Simulation summary

Formula & Case & Method & Remark & Result \\
\hline
cyclo[C(CH₂CH)CHCHCHCH]_ads → cyclo[C(CH₂C)CHCHCHCH]_ads + H_ads at the iridium (100) surface & - & harmonic transition-state theory on r2SCAN+rVV10//rev-vdW-DF2 & the same calculation in rev-vdW-DF2 missed its lab check on barriers & log10 kf(200 °C) in s⁻¹ 7.6; log10 kf(300 °C) in s⁻¹ 8.6; log10 kf(400 °C) in s⁻¹ 9.3; common logarithm of the rate constant of the back reaction in s⁻¹ per site, at 300 °C and unit coverages 5.4 \\
surface reaction AlH(CH₃)₂(ads) → Al(CH₃)₂(ads) + H(ads) on Al/Co-terminated CoAl(110) initially covered with 6.6 Cl adatoms per nm² & surface cell area 0.91 nm² & harmonic transition-state theory on optB88-vdW//rev-vdW-DF2 & the same calculation in rev-vdW-DF2 missed its lab check on clean surfaces' barriers & log10 kf(200 °C) in s⁻¹ 10.6; log10 kf(300 °C) in s⁻¹ 11.0; log10 kf(400 °C) in s⁻¹ 11.3; common logarithm of the rate constant of the back reaction in s⁻¹ per site, at 300 °C and unit coverages 8.1; log10 of the reactive sticking probability at 300 °C, assuming no blocking by the layer 0.0 \\
the reaction H2O* + O* → 2 OH* on Ni-terminated δ-Ni2Si(100) (axes b < a < c) precovered with 15.3 Si per nm² & 1.05 nm² cell & harmonic transition-state theory on RPBE//rev-vdW-DF2 & a lower minimum lies just before the saddle & log10(kf/s⁻¹) at 200 °C, per site at unit coverages 13.0; log10(kf/s⁻¹) at 300 °C, per site at unit coverages 13.1; log10(kf/s⁻¹) at 400 °C, per site at unit coverages 13.1 \\
dissociation of adsorbed cyclo[CH(SiCl₃)CHCHCHCH] into adsorbed Cp and adsorbed SiCl₃ on Sc/Si-terminated ScSi(010), with axes c < a < b & - & harmonic transition-state theory on optB88-vdW//rev-vdW-DF2 & the same calculation in rev-vdW-DF2 missed its lab check on barriers; no saddle was found on the path & log10 kf(200 °C) in s⁻¹ 13.0; log10 kf(300 °C) in s⁻¹ 13.1; log10 kf(400 °C) in s⁻¹ 13.1; common logarithm of the rate constant of the back reaction in s⁻¹ per site, at 300 °C and unit coverages -8.0; log10 of the reactive sticking probability at 300 °C 0.0 \\
reaction Al(N(CH3)2)2(Cp)* → Al(N(CH3)2)(Cp)* + N(CH3)2* on Al/Cu-terminated η2-CuAl(001) (axes b < c < a) & - & harmonic transition-state theory on r2SCAN+rVV10//rev-vdW-DF2 & the same calculation in rev-vdW-DF2 missed its lab check on barriers; an adsorbate's ring lies on the surface, and has nearly left its metal & log10 kf(200 °C) in s⁻¹ 7.1; log10 kf(300 °C) in s⁻¹ 8.6; log10 kf(400 °C) in s⁻¹ 9.6 \\
reaction Al(CH3CH(CH2)CH3)2Cl* → Al(CH3CH(CH2)CH3)2* + Cl* on Al/Cu-terminated θ-CuAl2(101) & - & harmonic transition-state theory on RPBE//rev-vdW-DF2 & - & log10 kf(200 °C) in s⁻¹ 12.7; log10 kf(300 °C) in s⁻¹ 12.7; log10 kf(400 °C) in s⁻¹ 12.7; common logarithm of the rate constant of the back reaction in s⁻¹ per site, at 300 °C and unit coverages 12.4; log10 of the reactive sticking probability at 300 °C -4.0 \\
reaction RhCl(CO)2* → RhCl(CO)* + CO* on Si-terminated MnP-type RhSi(011) (axes b < a < c) precovered with 7.6 I per nm² & surface cell area 1.58 nm² & harmonic transition-state theory on optB88-vdW//rev-vdW-DF2 & the same calculation in rev-vdW-DF2 missed its lab check on clean surfaces' barriers; the layer rearranges into a higher form than its reference, and a lower one may exist; may be too fast, as any rise to the separated fragments isn't counted & log10 kf(200 °C) in s⁻¹ -3.6; log10 kf(300 °C) in s⁻¹ -1.1; log10 kf(400 °C) in s⁻¹ 0.7; log10 of the reactive sticking probability at 300 °C, assuming no blocking by the layer -6.3 \\
elementary step Ni(CH₂CHCH₂)₂* ⟶ Ni(CH₂CHCH₂)* + CH₂CHCH₂* on NiSi₂(111) (Si termination) precovered with 2.6 N(CH₃)₂/nm² & surface cell area 1.15 nm² & harmonic transition-state theory on r2SCAN+rVV10//rev-vdW-DF2 & the same calculation in rev-vdW-DF2 missed its lab check on clean surfaces' barriers; may be too fast, as any rise to the separated fragments isn't counted & log10 kf(200 °C) in s⁻¹ 10.2; log10 kf(300 °C) in s⁻¹ 10.8; log10 kf(400 °C) in s⁻¹ 11.1; log10 of the reactive sticking probability at 300 °C, assuming no blocking by the layer 0.0 \\